Simulation summary

* single Mo adatom at a close-packed step on Mo(110) with In in every other edge site: r²SCAN+rVV10 (remark: this method missed its lab check on barriers; the adatom is metastable, as it's lower once it enters or rearranges the surface; the slab's magnetism may be an artefact; the added element's arrangement is assumed) terrace migration energy for hopping, upper terrace 0.578 eV, edge-diffusion activation barrier at the lower step edge (hop mechanism) 0.845 eV, interlayer hopping barrier E$_a$, upper step edge → lower terrace 2.014 eV, Schwoebel barrier for hopping over the step edge (descent saddle less terrace saddle) 1.911 eV, step-descent barrier by exchange, from the upper step edge 0.657 eV, ESB for descent by exchange (descent transition state relative to terrace transition state) 0.553 eV
* non-crystalline InGaZnO$_4$, O atom (neighbours Ga at 1.97 Å (which has 5 O), Zn at 2.11 Å (5 O), In at 2.16 Å (5 O), In at 2.33 Å (4 O); 3.54 Å from the defect) at an O vacancy (charge 0; the missing O was bonded to 2 In, 1 Ga and 1 Zn; nearest metals In at 1.9 Å, Zn at 2.0 Å, Ga at 2.0 Å, In at 2.1 Å and Zn at 3.3 Å): LAK ΔSCF on r²SCAN geometries (remark: not checked against measurements; a learned potential made the glass) O 1s BE shift vs. mean O BE of the defect-free film 0.31 eV
* amorphous mixed oxide of indium, gallium and zinc in the atomic proportions 10:1:1, O atom (bonded to 2 In and 1 Ga; 3.95 Å from the defect) at interstitial H (charge -1; as H on metal; nearest metals In at 1.7 Å, In at 2.2 Å, Zn at 2.3 Å, Zn at 3.4 Å and In at 3.5 Å): LAK on r²SCAN geometries (remark: such values missed their lab check; a learned potential made the glass; usually not the lowest form at this charge; includes a lasting rearrangement of the glass) C_Q(¹⁷O) 3.25 MHz
* OH–Si(111) with 100% coverage of the atop sites, Si atom (in C3H9Si; bonded to 3 C, and to O of the surface) of the adsorbed product of the step O-H* + SiMe3(NMe2) → O-SiMe3* + HNMe2, at a coverage of 0.87/nm²: r²SCAN on r²SCAN+rVV10 geometries (remark: an idealized termination; the product may have lower forms) ground-state partial charge on Si from Bader analysis 2.91 e, final-state Bader charge of Si, including the core-hole charge 2.25 e, increase in the adsorbate's Bader electron population with the core hole (an overestimate of the charge transfer) 0.22